First-principles data

Calculations on TaTiMo in #156 with PET-OMat-S (machine-learned potential) yield an elastic constant C44 of 63.83 GPa, a Poisson's ratio (Hill average) of 0.370, a longitudinal speed of sound in a polycrystal of 4.737 km/s, a transverse speed of sound in a polycrystal of 2.155 km/s and an elastic Debye temperature of 281.9 K.